First-principles data

Compound  Theory  Remark  Result
single Ti atom adsorbed on monolayer MoSe$_{2}$  transition-state theory on rev-vdW-DF2 with r2SCAN+rVV10's prefactor  the same calculation in r2SCAN+rVV10 missed its lab check on barriers; a closer site of lower spin may have been missed  site-to-site jump frequency per path along the easiest direction at 25 °C 31000 s⁻¹; site-to-site jump frequency per path along the easiest direction at 100 °C 1.7e+06 s⁻¹; site-to-site jump frequency per path along the easiest direction at 250 °C 1.5e+08 s⁻¹; site-to-site jump frequency per path along the easiest direction at 400 °C 1.9e+09 s⁻¹
PH adsorbed on the Al/Cu-terminated (001) surface of η2-CuAl, indexed with b < c < a  rev-vdW-DF2  -  total net Bader charge summed over the adsorbate atoms -1.23 e; ΔWF on adsorption, 1.23 nm² per adsorbate -0.01 eV; highest adsorbate normal-mode frequency (harmonic approximation) 2166 cm^-1